Computed values

Task: estimate the MACE-MPA-0 (machine-learned potential) result for RuIn₃ (space group P4₂/mnm, tetragonal) (under biaxial strain of +3.6% in the (001) plane, other dimensions fixed).
Answer: energy relative to the unstrained cell 35.70 meV/atom and mean in-plane stress, positive in tension 6.431 GPa